First-principles data

Compound & Symmetry & System & Method & Result \\
\hline
I5 P1 Y4 & C2/m & - & r2SCAN+rVV10 & shear modulus G 21 GPa; Young modulus 53 GPa \\
Pd31 Se6 & Cmm2 & - & r2SCAN+rVV10 & volume per atom 17 Å³ per atom \\
Al1 Ca1 Mg2 N3 & P6$_3$mc & - & r2SCAN+rVV10 & heat of formation -1.1 eV per atom \\
Al1 La1 Te1 & Cmcm & - & r2SCAN+rVV10 & bulk elastic modulus 47 GPa \\
Ba2 O7 Sr1 Ti2 & P4/nmm & - & r2SCAN meta-GGA & heat of formation -3.4 eV per atom \\
Ni4Hg2Ga3 & I4/mmm & - & r2SCAN meta-GGA & mass density 11.26 g/cm³; formation energy ΔE$_{cp}$ relative to the most competing phases 115 meV per atom; cohesive energy of the solid 3.30 eV per atom; density of states at the Fermi energy 0.38 per eV per atom \\
Ac3 Bi1 S3 & R3c & neutral sulfur vacancy & r2SCAN+rVV10 & vacancy-induced change in total magnetic moment 0.00 μ_B \\
O5 Pd2 Sr3 & Immm & - & r2SCAN meta-GGA & mass density 6.28 g/cm³; formation energy ΔE$_{cp}$ relative to the most competing phases 30 meV per atom; cohesive energy of the solid 4.87 eV per atom \\
zinc-blende HgSe & F-43m & - & r2SCAN+rVV10, with faces that a learned potential relaxed and DFT didn't & E$_{form}$ of a 5 nm particle from MLFF-relaxed slabs not re-relaxed in DFT -0.160 eV per atom \\
Mg12Zn3TcTe16 & I-43m & - & r2SCAN meta-GGA & mass density 4.16 g/cm³; formation energy ΔE$_{cp}$ relative to the most competing phases 76 meV per atom; cohesive energy of the solid 2.95 eV per atom \\
Br2 La2 O7 Ta2 & P4$_2$/m & - & r2SCAN meta-GGA & volume per atom 17 Å³ per atom \\
O6 Ru2 Sr1 & P-31m & - & r2SCAN meta-GGA & overpotential for water oxidation to O₂ 0.65 V; ΔG_O* − ΔG_OH* 1.16 eV; Gibbs free energy of OH adsorption 0.85 eV; absolute deviation of ΔG_O − ΔG_OH from 1.6 eV 0.44 eV \\